First-principles data

PBEsol gives a neutral O vacancy (site 4 of 4) in YNbO4 in P21 (24-atom cell) a mean outward shift of the defect site's first shell of neighbours of 0.022 Å and a largest shift of a host atom of 0.091 Å.
r2SCAN predicts that a neutral titanium-site vacancy in titanium tantalum silicide (TiTaSi4) in F222 (simulation box of 48 atoms) (remark: doubtful: the result may have an error that comes from the set-up or the analysis) has a mean outward shift of the defect site's first shell of neighbours of -0.038 Å.